First-principles data

Within ωB97M-V//r2SCAN+rVV10 with a CCSD(T) cluster correction, the reaction O-SbCl2* + H2O + H2O → O-SbCl(OH)* + HCl + H2O (co-reactant's ligand exchange; following O-H* + SbCl3 → O-SbCl2* + HCl; the grafted Sb is bonded to one O of the surface) on hydroxylated α-cristobalite SiO₂(101) with 4.9 single silanols per nm² (cell cross-section 1.63 nm² parallel to the surface) (remark: not checked against measurements) is found to have a co-adsorption energy of both molecules before reaction (negative if bound) of -1.15 eV, a reaction energy (from the separated reactants to the separated products) of 0.53 eV, a reaction energy (from the separated reactants to the adsorbed products, before desorption) of -0.56 eV and a desorption energy of both gaseous products of 1.09 eV.